Computed values

compound & space group & case & functional & result & experiment \\
\hline
hexagonal CsO2Sm & P6_3/mmc, hexagonal & - & r²SCAN & density 6.70 g/cm³; energy above competing phases -58 meV/atom & - \\
tetragonal CuHfSi & I4/mmm, tetragonal & - & r²SCAN & density 9.90 g/cm³; energy above competing phases -38 meV/atom; cohesive energy 5.64 eV/atom; states at Fermi level 0.28 per eV per atom & - \\
trigonal cadmium fluorosulfate & P-3, trigonal & - & r2SCAN+rVV10 & density 3.30 g/cm³; energy above competing phases -35 meV/atom; cohesive energy 4.02 eV/atom & - \\
rhombohedral Ag8Ga7InO16 & R-3m, rhombohedral & - & HSE06 & density 7.22 g/cm³; energy above competing phases 15 meV/atom & - \\
cubic Ag2MgZn & Fm-3m, cubic & - & r²SCAN & density 7.67 g/cm³; energy above competing phases 1 meV/atom; cohesive energy 2.36 eV/atom; states at Fermi level 0.25 per eV per atom & - \\
BaOs4Sb12 & Im-3 & no spin & r²SCAN & density 9.43 g/cm³; cohesive energy 4.06 eV/atom; states at Fermi level 0.75 per eV per atom & - \\
cubic BN7Ti8 & Fm-3m, cubic & no spin & r²SCAN & density 5.27 g/cm³; cohesive energy 6.61 eV/atom; states at Fermi level 0.334 per eV per atom & - \\
monoclinic O4PrSb & P2_1/c, monoclinic & - & r2SCAN+rVV10 & density 6.74 g/cm³; energy above competing phases -57 meV/atom & - \\
monoclinic AgAsO3 & C2/c, monoclinic & - & r²SCAN & density 5.36 g/cm³; energy above competing phases 39 meV/atom; cohesive energy 3.80 eV/atom & - \\
cubic Cl6Cs2LiTb & Fm-3m, cubic & - & r²SCAN & density 3.69 g/cm³; energy above competing phases -19 meV/atom & - \\
tetragonal Ba7CrCu16O16 & I-42m, tetragonal & - & r2SCANh & density 6.02 g/cm³; energy above competing phases 99 meV/atom & - \\
hexagonal N2NbY & P6_3/mmc, hexagonal & - & r²SCAN & density 7.16 g/cm³; cohesive energy 6.68 eV/atom & - \\
Sr2Co2O5 & Cc & - & r²SCAN & density 5.17 g/cm³; energy above competing phases 33 meV/atom; cohesive energy 5.13 eV/atom & - \\
NbNi5Cu2 & I4/mmm & - & r²SCAN & density 9.28 g/cm³; energy above competing phases 28 meV/atom; cohesive energy 4.80 eV/atom; states at Fermi level 0.43 per eV per atom & - \\
NaAgTe & F-43m & no spin & r2SCAN+rVV10 & density 5.72 g/cm³; cohesive energy 2.85 eV/atom & - \\
monoclinic Co2In5Ti2Zr2 & P2/m, monoclinic & - & r²SCAN & density 7.66 g/cm³; energy above competing phases 41 meV/atom; cohesive energy 4.17 eV/atom; states at Fermi level 0.35 per eV per atom & - \\
rhombohedral Fe9Nb2Tm & R-3m, rhombohedral & - & r²SCAN & density 8.56 g/cm³; energy above competing phases 6 meV/atom; states at Fermi level 0.57 per eV per atom & - \\
monoclinic Ba3Ga3N5 & C2/c, monoclinic & - & r²SCAN & density 5.99 g/cm³; energy above competing phases 8 meV/atom; cohesive energy 4.21 eV/atom & density 6.004 g/cm³ (monoclinic, calculated from X-ray cell) \\
orthorhombic MnS4Sb2 & - & - & r2SCAN+rVV10 & density 4.53 g/cm³; energy above competing phases 1 meV/atom; cohesive energy 3.59 eV/atom & density 4.512 g/cm³ (single crystal, 295 K, X-ray density, single-crystal X-ray diffraction) \\
triclinic Ba17Cr12RhS36 & P1, triclinic & - & HSE06 & density 4.49 g/cm³; energy above competing phases 70 meV/atom & - \\
monoclinic CrRb2S3 & C2/c, monoclinic & - & r2SCAN+rVV10 & density 3.27 g/cm³; energy above competing phases 34 meV/atom; cohesive energy 3.61 eV/atom & - \\
orthorhombic SSb2Se2 & Pnma, orthorhombic & - & r2SCAN+rVV10 & density 5.30 g/cm³; energy above competing phases 0 meV/atom; cohesive energy 3.11 eV/atom & - \\
SrLa2Rh4Ge3 & P-4m2 & - & r²SCAN & density 8.13 g/cm³; energy above competing phases 131 meV/atom; cohesive energy 5.08 eV/atom; states at Fermi level 0.55 per eV per atom & - \\
hexagonal Ga2STe & P-6m2, hexagonal & - & r2SCAN+rVV10 & density 4.82 g/cm³; energy above competing phases 81 meV/atom; cohesive energy 3.43 eV/atom & - \\